{"compound": "Tl₂O", "system": "two-dimensional (2D) nanosheet, biaxially strained in plane by +1.5%", "method": "PBE+SOC", "ionization potential [eV]": 4.54}